SiO2/Si0.5Ge0.5(001) interface with the Si0.5Ge0.5 strained to Si, Si dangling bond (backed by two Si and one Ge, a centre of the Pb family) near the interface, 0.9 Å into the Si0.5Ge0.5 from interface 1, total charge 0, reaction: Si• + HCl → Si-Cl + H by LC-ωPBE + transition-state theory with a kT/h prefactor (remark: one path at one site in one model; a route with other bond changes is lower; the released atom ends up bonded, not free; not checked against measurements) => log10 of the ZPE-corrected forward rate constant in s⁻¹ at 125 °C 4.6, log10 of the ZPE-corrected forward rate constant in s⁻¹ at 400 °C 8.2